tetragonal Ta5RhPt4 (space group P4/mmm, No. 123)
functional: PBEsol
density of states within about 0.2 eV of the Fermi level: 0.631 states/eV per atom
shear modulus (Hill average): 123.0 GPa
Young's modulus (Hill average): 320.2 GPa
elastic constant C11: 492.3 GPa
elastic constant C12: 118.3 GPa
elastic constant C13: 181.3 GPa

orthorhombic Ag2CuAl4(010) surface (space group Imm2, No. 44), 5.8 Å film
functional: HSE06
remark: doubtful: the cell's symmetry or starting geometry may have kept it from a lower structure
density of states within about 0.2 eV of the Fermi level: 0.312 states/eV per atom

tetragonal Co3Pt4Ni(100) surface (space group I4/mmm, No. 139), 9.4 Å film
functional: r²SCAN
density of states within about 0.2 eV of the Fermi level: 0.792 states/eV per atom
spin polarisation near the Fermi level: -55.19 %
largest spin moment on one atom: 2.264 μB

orthorhombic nickel monosilicide (NiSi) (space group Pmmn, No. 59), (010) slab, 9.8 Å film
functional: r²SCAN
density of states within about 0.2 eV of the Fermi level: 0.341 states/eV per atom